crystal & symmetry & case & functional & result \\
\hline
NbAu$_{2}$Ag & - & (110) thin film, ca. 8 Å thick, outermost silver exchanged for copper & PBEsol & average nearest-neighbour interatomic distance 2.746 Å; thickness t measured between outermost atomic centres 6.018 Å; substituent–host nearest-neighbor distance in the film 2.683 Å \\
InGa$_{2}$BAs$_{4}$ & No. 8 & (010) surface, 9.8-Å-thick slab & PBEsol & theoretical bandgap 0.58 eV \\
MnRh$_{2}$S$_{4}$ & No. 141 & point defect Pd$_{\mathrm{Rh}}$, 1 of 8 replaced & PBEsol+DMFT & max. long-lived d moment (PM state) 4.678 Bohr magnetons; highest instantaneous on-site magnetic moment of the d electrons 4.716 Bohr magnetons \\
LiScAs$_{2}$O$_{7}$ & No. 5 & point defect V$_{\mathrm{O}}$ (q = 0) (site 2 of 4), pure-element reservoirs, 33-atom supercell & r²SCAN & formation energy 2.42 eV \\